Task: estimate the r2SCAN result for the (221) surface of LaNi4Si (Cmmm) (no spin).
Answer: work function 3.62 eV

Q: What does PBEsol give for a (10-12)-oriented surface of Hf3SiN2 (P6_3/mmc, No. 194)?
A: The work function is 3.73 eV.